DFT results

Within PBEsol+D3(BJ)-ATM, CaOF in C2/m (+1.2% equibiaxial strain in (001)) is found to have an energy relative to the unstrained cell of 1.642 meV/atom and a mean in-plane stress, positive in tension of 1.709 GPa.
Within PET-MAD-S 1.6 (machine-learned potential), ordered Ga0.5Al0.5N in Cm (-2.4% equibiaxial strain in (001)) is found to have an energy relative to the unstrained cell of 15.50 meV/atom and a mean in-plane stress, positive in tension of -9.854 GPa.
Within DFT (LDA), cubic cuprous nitride (+1.6% equibiaxial strain in (110)) is found to have an energy relative to the unstrained cell of 3.868 meV/atom and a mean in-plane stress, positive in tension of 3.010 GPa.
BaSeP2O8 in C2/m (-3% biaxial strain in the (001) plane) was studied in BEEF-vdW, where its energy relative to the unstrained cell equals 12.39 meV/atom and its mean in-plane stress, positive in tension equals -4.414 GPa.
Bi2GeO5 in Cmc21 (+3% biaxial strain in the (001) plane) was studied in DFT (r2SCAN), where its energy relative to the unstrained cell equals 13.07 meV/atom and its mean in-plane stress, positive in tension equals 4.756 GPa.
dibarium trisilicate in P21 (biaxially strained by +1.5% in the (001) plane, cell otherwise fixed) was studied in rigid-ion Morse (force field), where its energy relative to the unstrained cell equals 1.978 meV/atom and its mean in-plane stress, positive in tension equals 1.282 GPa.
ordered Hg0.2Zn0.8S0.4Se0.6 in R3m (-1.6% equibiaxial strain in (10-10)) was studied in DFT (r2SCAN), where its energy relative to the unstrained cell equals 4.226 meV/atom and its mean in-plane stress, positive in tension equals -1.824 GPa.
Within PET-MAD-S 1.6 (machine-learned potential), Ni5Si in P-62m (+1.5% uniaxial strain along [11-20]) is found to have an energy relative to the unstrained cell of 1.580 meV/atom and a uniaxial stress, positive in tension of 3.241 GPa.